Simulation summary

With r²SCAN+SOC, we obtain for a neutral Cu antisite on the Si site in CuGeSiTi (P4/nmm) (32-atom cell) a near-Fermi-level density of states (DOS, window half-width ≈ 0.4 eV) of 0.459 states/eV per atom.
With r2SCAN meta-GGA, we obtain for a Sn atom occupying a Cd lattice site in Ba2Cd (I4/mmm) (1 in 9) a near-Fermi-level density of states (DOS, window half-width ≈ 0.4 eV) of 0.936 states/eV per atom.
Calculations on a Te atom occupying a Sb lattice site (site 1 of 2) in ordered Cs0.5Rb0.5CdSb (P4mm) (1 in 8) with r2SCAN meta-GGA yield a near-Fermi-level density of states (DOS, window half-width ≈ 0.4 eV) of 0.090 states/eV per atom.
Calculations on a Sc atom occupying an Y lattice site in LaNi4Y2Zn2 (C2/m) (1 in 8) with AM05 yield a near-Fermi-level density of states (DOS, window half-width ≈ 0.4 eV) of 0.709 states/eV per atom.
With SG4, we obtain for Sn2Ge5C (Pm) a near-Fermi-level density of states (DOS, window half-width ≈ 0.4 eV) of 0.182 states/eV per atom.
Calculations on a Mg atom occupying a Zr lattice site (next to 12 Zn and 4 Zr) in ScZn8Zr3 (P3m1) (1 in 9) with r²SCAN+SOC yield a near-Fermi-level density of states (DOS, window half-width ≈ 0.4 eV) of 0.787 states/eV per atom.
Calculations on CGaTi2 MAX phase (P63/mmc) with HSE06 hybrid DFT yield a near-Fermi-level density of states (DOS, window half-width ≈ 0.4 eV) of 0.262 states/eV per atom.
Calculations on a neutral P-on-Nb antisite (site 2 of 5) in Ta3Nb5P8 (Cm) (32-atom cell) with r²SCAN+SOC yield a near-Fermi-level density of states (DOS, window half-width ≈ 0.4 eV) of 0.322 states/eV per atom.
With HSE06 hybrid DFT, we obtain for a Zn atom occupying a Pd lattice site (next to 2 Co and 10 Pd) in CoPd7 (Fm-3m) (1 in 28) a near-Fermi-level density of states (DOS, window half-width ≈ 0.4 eV) of 0.473 states/eV per atom, an electron spin polarization in an energy window around E_F of -58.86 %, a net spin magnetic moment per cell of 18.62 μ_B and a highest spin moment of any atom of 2.613 μ_B.
With MS0, we obtain for a neutral Co antisite on the Si site in CoSiTa (Pnma) (24-atom cell) a near-Fermi-level density of states (DOS, window half-width ≈ 0.4 eV) of 0.499 states/eV per atom.
Calculations on an Ag atom occupying a Sn lattice site in L12 Pt3Sn (1 in 8) with HSE06 hybrid DFT yield a near-Fermi-level density of states (DOS, window half-width ≈ 0.4 eV) of 0.379 states/eV per atom.
Calculations on a neutral Y vacancy in Y3AgAl3Ge2 (P31m) (27-atom cell) with DFT-LDA yield a near-Fermi-level density of states (DOS, window half-width ≈ 0.4 eV) of 0.431 states/eV per atom.
Calculations on a Sn atom occupying an Al lattice site in Al2O9Sr3Zr (P-3m1) (1 in 4) with DFT (PBEsol) yield a near-Fermi-level density of states (DOS, window half-width ≈ 0.4 eV) of 0.535 states/eV per atom.
With DFT (PBEsol), we obtain for an Y atom occupying a Ru lattice site in B3Ru2 (P63/mmc) (25% Y) a near-Fermi-level density of states (DOS, window half-width ≈ 0.4 eV) of 0.268 states/eV per atom.
Calculations on Sn substituting for Co in C15 TiCo2 (Fd-3m) (1 in 16) with HSE06 hybrid DFT yield a near-Fermi-level density of states (DOS, window half-width ≈ 0.4 eV) of 0.869 states/eV per atom.
With r2SCAN meta-GGA, we obtain for Zr substituting for Ti in Ti2Co3Si (P63/mmc) (1 in 12) a near-Fermi-level density of states (DOS, window half-width ≈ 0.4 eV) of 0.941 states/eV per atom.
Calculations on a neutral Sn antisite on the Hf site in HfSe2SnTe2 (P-3m1) (24-atom cell) with revTPSS yield a near-Fermi-level density of states (DOS, window half-width ≈ 0.4 eV) of 0.229 states/eV per atom.
Calculations on HfAg5 (P4/mmm) with HISS yield a near-Fermi-level density of states (DOS, window half-width ≈ 0.4 eV) of 0.420 states/eV per atom.
With r2SCAN meta-GGA, we obtain for Al substituting for Ni in L12 PtNi3 (Pm-3m) (1 in 24) a near-Fermi-level density of states (DOS, window half-width ≈ 0.4 eV) of 1.090 states/eV per atom, an electron spin polarization in an energy window around E_F of -70.06 %, a net spin magnetic moment per cell of 20.95 μ_B and a highest spin moment of any atom of 0.908 μ_B.
Calculations on a neutral interstitial C atom in Hf3N4Ta (Pmm2) (32-atom cell) with HISS yield a near-Fermi-level density of states (DOS, window half-width ≈ 0.4 eV) of 0.214 states/eV per atom.
Calculations on a Pb atom occupying a Zr lattice site in Hf3N8NbZr3 (R-3m) (1 in 6) with optB86b-vdW yield a near-Fermi-level density of states (DOS, window half-width ≈ 0.4 eV) of 0.268 states/eV per atom.
With optB88-vdW, we obtain for a neutral F interstitial in MgVF6 (R-3) (32-atom cell) a near-Fermi-level density of states (DOS, window half-width ≈ 0.4 eV) of 0.436 states/eV per atom, an electron spin polarization in an energy window around E_F of 94.18 %, a net spin magnetic moment per cell of 2.99 μ_B and a highest spin moment of any atom of 0.851 μ_B.
With r²SCAN+SOC, we obtain for an Au atom occupying a Ni lattice site in AlNbNi2 (P4/mmm) (12.5% Au) a near-Fermi-level density of states (DOS, window half-width ≈ 0.4 eV) of 0.688 states/eV per atom.
With DFT (PBEsol), we obtain for AgAu23Nb8 (I4mm) a near-Fermi-level density of states (DOS, window half-width ≈ 0.4 eV) of 0.540 states/eV per atom.